Simulation summary

compound; space group; functional; harmonic mean of the directional hole effective masses [mₑ]
MgZn2F6; P-31m, no. 162; PBEsol+D3(BJ); 2.149